Calculated properties

Y2Sc2InN5 (C2/m), neutral N vacancy (next to 2 In, 1 Sc and 3 Y), 30-atom cell by GGA-PBE → mean outward displacement of first-shell atoms from the defect site 0.053 Å, maximum atomic displacement in the host lattice 0.132 Å
Zn3SSeTe (P3m1), neutral Te vacancy, 24-atom cell by GGA-PBE → mean outward displacement of first-shell atoms from the defect site -0.273 Å, maximum atomic displacement in the host lattice 0.566 Å
H12CrN4Cl2I (C2/m), neutral vacancy on the chlorine sublattice (V_Cl), 40-atom supercell by GGA-PBEsol → mean outward displacement of first-shell atoms from the defect site 0.032 Å, maximum atomic displacement in the host lattice 0.385 Å
LaCuGa3 (I4mm), neutral vacancy on the gallium sublattice (V_Ga) (5-fold site), 25-atom supercell by r²SCAN → mean outward displacement of first-shell atoms from the defect site -0.109 Å, maximum atomic displacement in the host lattice 0.157 Å
TaMoSe4 (P-6m2), neutral vacancy on the molybdenum sublattice (V_Mo), 24-atom supercell by PBE+D3(BJ) → mean outward displacement of first-shell atoms from the defect site -0.016 Å, maximum atomic displacement in the host lattice 0.028 Å
CoNiSi2 (Pmc21), neutral vacancy on the silicon sublattice (V_Si) (next to 2 Co, 4 Ni and 2 Si), 32-atom supercell by GGA-PBEsol → mean outward displacement of first-shell atoms from the defect site -0.007 Å, maximum atomic displacement in the host lattice 0.142 Å
HfTiPtSe6 (P3m1), neutral vacancy on the titanium sublattice (V_Ti), 36-atom supercell by PBE+D3(BJ) → mean outward displacement of first-shell atoms from the defect site -0.021 Å, maximum atomic displacement in the host lattice 0.180 Å
YAlSi (Cmcm), neutral vacancy on the silicon sublattice (V_Si), 36-atom supercell by GGA-PBE → mean outward displacement of first-shell atoms from the defect site -0.015 Å, maximum atomic displacement in the host lattice 0.069 Å